{"compound": "ZrSSe", "space_group": "P-3m1", "method": "r2SCAN+D3(BJ)", "volumetric mass density [g cm⁻³]": 4.650, "average nearest-neighbour interatomic distance [Å]": 2.626, "unit-cell parameter a [Å]": 3.726, "lattice parameter c [Å]": 12.02, "Zr-site bond length averaged over the 6 nearest neighbours [Å]": 2.626}
{"compound": "Heusler MnNi2Sn", "space_group": "Fm-3m", "system": "+1% [110] uniaxial strain", "method": "PBEsol", "volumetric mass density [g cm⁻³]": 9.105, "average nearest-neighbour interatomic distance [Å]": 2.579, "minimum first-shell distance around Mn [Å]": 2.578, "longest Mn–X distance (X = first-shell neighbor) [Å]": 2.589, "average Poisson strain [%]": -0.406}
{"compound": "SbB2N3", "space_group": "C2/m", "method": "PBEsol", "remark": "doubtful", "volumetric mass density [g cm⁻³]": 3.857, "unit-cell parameter a [Å]": 13.84}
{"compound": "Hf2Ti2NbN5", "space_group": "I4mm", "method": "PBEsol", "volumetric mass density [g cm⁻³]": 9.770, "average nearest-neighbour interatomic distance [Å]": 2.150, "unit-cell parameter a [Å]": 3.090, "lattice parameter c [Å]": 21.92, "Nb-site bond length averaged over the 6 nearest neighbours [Å]": 2.195}
{"compound": "Hg3Se2", "space_group": "P-421m", "method": "PBEsol", "volumetric mass density [g cm⁻³]": 9.469, "average nearest-neighbour interatomic distance [Å]": 2.712, "unit-cell parameter a [Å]": 8.021, "lattice parameter c [Å]": 4.142, "average Hg-site bond length (first coordination sphere) [Å]": 3.129}
{"compound": "CdSb2", "space_group": "P21/m", "method": "PBEsol", "volumetric mass density [g cm⁻³]": 7.200, "average nearest-neighbour interatomic distance [Å]": 2.965, "unit-cell parameter a [Å]": 5.342, "cell parameter along the b axis [Å]": 4.177, "lattice parameter c [Å]": 7.360, "β angle of the conventional unit cell [deg]": 91.56}
{"compound": "CdSiAs2", "space_group": "Aem2", "method": "r2SCAN", "volumetric mass density [g cm⁻³]": 4.974, "average nearest-neighbour interatomic distance [Å]": 2.405, "unit-cell parameter a [Å]": 8.339, "cell parameter along the b axis [Å]": 8.221, "lattice parameter c [Å]": 11.31, "Si-site bond length averaged over the 4 nearest neighbours [Å]": 2.388, "expt.": "CdSiAs2 (chalcopyrite, I-42d): density = 5.12 g/cm³ (298 K, X-ray)"}
{"compound": "Zn3As2S2Cl8", "space_group": "C2/m", "system": "pressurized to 2 GPa", "method": "PBEsol", "volumetric mass density [g cm⁻³]": 3.670, "average nearest-neighbour interatomic distance [Å]": 2.335, "minimum first-shell distance around Cl [Å]": 2.284, "longest Cl–X distance (X = first-shell neighbor) [Å]": 2.858, "volumetric strain [%]": -22.31}